Computed values

r2SCAN meta-GGA gives ordered Sr0.5Ca0.5N2 (C2, No. 5) a mean atomic volume of 14.0 Å^3/atom.

rVV10 predicts that Br5ILi2Te (Cm, No. 8) (remark: doubtful) has an effective mass of electrons of 0.45 m_0.

r2SCAN meta-GGA gives BaMgO6Se2 (R-3, No. 148) (remark: without LO-TO splitting) a highest phonon wavenumber at q = 0 (without LO–TO splitting) of 815 cm-1.

HSE06+D3 gives O2Pd (P-3m1, No. 164) a calculated energy band gap of 2.62 eV.

HSE06 hybrid DFT predicts that ZnInNO (Pmc21) has an E_form of -0.68 eV atom⁻¹.

DFT (PBEsol) predicts that Ag3NbS2TeSe (Cm) has an E_form of -0.40 eV atom⁻¹.

mBEEF predicts that GaHPRb (P63mc, No. 186) (same cell size and shape as RbAlPH) has a calculated energy band gap of 2.22 eV.

B1WC gives Ga6PAs5 (C222) (on the lattice of Al6PAs5) a calculated minimum direct energy gap of 1.384 eV.

r2SCAN meta-GGA gives CdPb3Se4 (C2/m, No. 12) (-2.25% biaxial strain in (010), no Poisson relaxation) an energy difference ΔE with respect to the unstrained lattice of 11.46 meV/atom and an average in-plane stress (tensile positive) of -3.107 GPa.

r2SCAN meta-GGA predicts that wurtzite CdS (P63mc, No. 186) has an average lattice thermal conductivity at 300 K of 14.50 W m⁻¹ K⁻¹, a lattice thermal conductivity κ_⊥ (normal to c) at 300 K of 14.08 W m⁻¹ K⁻¹, a phonon thermal conductivity along the c-axis at 300 K of 15.33 W m⁻¹ K⁻¹ and a Tr(κ_L)/3 at 300 K with zero isotopic mass variance of 15.25 W m⁻¹ K⁻¹. In the lab, it shows a thermal conductivity of 20 W/(m K) (300 K, approximate), a thermal conductivity of 14 W/(m K) (greenockite, in the basal plane) and a thermal conductivity of 0.2 W/(cm K) (wurtzite, along c).

r2SCAN meta-GGA predicts that AgPbS2SeY (Cmcm, No. 63) (same cell size and shape as BaYAgS2Se) has a wavenumber of the lowest-lying optical phonon at the Brillouin zone centre (negative if imaginary) of -60.27 cm-1.

r2SCAN meta-GGA predicts that Sc6As2PSe3 (C2/m) (-1.2% uniaxial strain along [100]) has a maximum first-shell bond length around phosphorus of 2.718 Å and an average transverse strain of 0.277 %.

DFT (PBEsol) predicts that AgF4Sc (P4/mmm, No. 123) has a mean electronic dielectric constant ε_∞ of 3.150, a mean long-wavelength refractive index of 1.775 and a Δn (n_e − n_o) of 0.024.

r2SCAN meta-GGA predicts that PdS2V (R-3m, No. 166) has an average DOS within approximately ±0.2 eV of the Fermi level of 0.347 states/eV per atom, an average Fermi velocity of 4.079 10⁵ m/s, a direction-averaged ω_p of 3.067 eV, a Drude plasma frequency for light polarized in the basal plane of 3.596 eV, a free-carrier plasma energy in the c direction of 1.535 eV and an orientationally averaged ρλ figure of merit of 26.45 10⁻¹⁶ Ω m².

DFT (PBEsol) predicts that CaHf2O7Zr (C2, No. 5) has an E_form of -3.36 eV atom⁻¹.

PET-OMat-S (machine-learned potential) predicts that ordered In0.5Ga0.5BN2 (I-42m, No. 121) (remark: without LO-TO splitting) has a highest phonon wavenumber at q = 0 (without LO–TO splitting) of 894 cm-1.

PET-OMAD-S (machine-learned potential) gives CsNaLiLaI6 (R3) an E_form of -1.47 eV atom⁻¹.

PBEsol+DMFT gives Ni3Sn (Pm-3m, No. 221) (same cell size and shape as Ni3Ga) a maximum PM-phase persistent d-shell moment of 0.062 μ_B, a max. instantaneous d moment of 0.958 μ_B and a quasiparticle mass enhancement 1/Z of 1.417.

HSE06 hybrid DFT gives NaCdPSe4 (I-4) (on the lattice of NaCdPS4) a calculated minimum direct energy gap of 3.023 eV.

MS2 predicts that As2CaLi2 (P-3m1, No. 164) (same cell size and shape as CaCu2As2) has an average DOS within approximately ±0.2 eV of the Fermi level of 0.688 states/eV per atom.

DFT (PBEsol) gives ZnHfSb (P4/nmm) an average DOS within approximately ±0.4 eV of the Fermi level of 0.376 states/eV per atom and a highest zone-center phonon frequency of the computed cell of 190.2 cm-1.

r2SCAN meta-GGA predicts that Al4As2BSb3 (R3m, No. 160) has an average DOS within approximately ±0.2 eV of the Fermi level of 0.047 states/eV per atom.

DFT (PBEsol) predicts that Br3CdCl3KSb (P1, No. 1) has an isotropic aggregate V_S of 1.187 km s⁻¹ and a Debye temperature from elastic constants of 124.1 K.

DFT (PBEsol) predicts that InSn (P4/mmm, No. 123) (at 1 GPa) has a mean atomic volume of 25.6 Å^3/atom.